First-principles data

Mg(SH)Cl (P63mc) by the RPA on parting layers (on PBEsol's orbitals, with r2SCAN+rVV10's spacing and relaxation) → RPA exfoliation energy 16.2 meV/Å^2
Bi2OSe2 (P4/nmm) by the RPA on parting layers (on PBEsol's orbitals, with r2SCAN+rVV10's spacing and relaxation) → RPA exfoliation energy 34.8 meV/Å^2
indium tin fluoride InSnF3 (Cm) by the RPA on parting layers (on PBEsol's orbitals, with r2SCAN+rVV10's spacing and relaxation) → RPA exfoliation energy 7.2 meV/Å^2
LiH2SeI (P21) by the RPA on parting layers (on PBEsol's orbitals, with r2SCAN+D4's spacing and relaxation) → RPA exfoliation energy 7.7 meV/Å^2
Ag2PtF6 (R-3) by the RPA on parting layers (on PBEsol's orbitals, with r2SCAN+D4's spacing and relaxation) → RPA exfoliation energy 16.1 meV/Å^2
bismuth scandium selenide BiScSe3 (R3m) by the RPA on parting layers (on PBEsol's orbitals, with rev-vdW-DF2's spacing and relaxation) → RPA exfoliation energy 21.2 meV/Å^2
Li4OI2 (I4/mmm) by the RPA on parting layers (on PBEsol's orbitals, with r2SCAN+D4's spacing and relaxation) → RPA exfoliation energy 11.9 meV/Å^2
AlSiTe3 (P-31m) by the RPA on parting layers (on PBEsol's orbitals, with r2SCAN+D4's spacing and relaxation) → RPA exfoliation energy 14.8 meV/Å^2
InSbBr6 (C2) by the RPA on parting layers (on PBEsol's orbitals, with r2SCAN+rVV10's spacing and relaxation) → RPA exfoliation energy 10.6 meV/Å^2
ZrSeS (P3m1) by the RPA on parting layers (on PBEsol's orbitals, with r2SCAN+D4's spacing and relaxation) → RPA exfoliation energy 17.0 meV/Å^2
cadmium hydroxychloride (P63mc) by the RPA on parting layers (on PBEsol's orbitals, with r2SCAN+rVV10's spacing and relaxation) → RPA exfoliation energy 41.2 meV/Å^2
terbium bismuth telluride TbBiTe3 (R3m) by the RPA on parting layers (on PBEsol's orbitals, with r2SCAN+D4's spacing and relaxation) → RPA exfoliation energy 18.7 meV/Å^2